Calculated properties

compound & space group & method & states at the Fermi level [per eV per atom] \\
\hline
TaPd$_{3}$Au & #12 & r2SCAN & 0.40 \\
Nb$_{2}$BeGe & #11 & r2SCAN & 0.22 \\
Zr2NbZn6 & P6/mmm & r2SCAN & 0.70 \\
NbRhB$_{3}$ & #63 & r2SCAN & 0.23 \\
Ti6NiGa2 & P-62m & r2SCAN & 0.55 \\
Sc6Au2ON & Fm-3m & r2SCAN & 0.91 \\
RhPd$_{7}$Pt$_{4}$ & #164 & r2SCAN & 1.57 \\
Ni$_{6}$Ga$_{2}$H & #225 & r2SCAN & 0.66 \\
Y$_{6}$Rh$_{2}$In & #71 & r2SCAN & 0.72 \\
Y$_{3}$Au$_{4}$Sn$_{4}$ & #71 & r2SCAN & 0.19 \\
Ti$_{3}$MnAl$_{3}$Ge$_{2}$ & #189 & r2SCAN & 0.34 \\
Ba$_{2}$Au$_{4}$In$_{3}$Sb & #115 & r2SCAN & 0.63 \\
ScZnGaSi & #47 & r2SCAN & 0.38 \\
La$_{4}$PdIn & #216 & r2SCAN & 0.96 \\
Cu$_{4}$Zn$_{4}$Al & #139 & r2SCAN & 0.23 \\
Sr3Pd2 & P4/mbm & r2SCAN & 0.20 \\